Calculated properties

formula & symmetry & system & method & substitution energy E_sub [eV] \\
\hline
SnGe & P3m1, #156 & As-for-Ge substitution (site 2 of 3), on 1 of 12 sublattice sites & PET-OMat-S (machine-learned potential) & 0.1 \\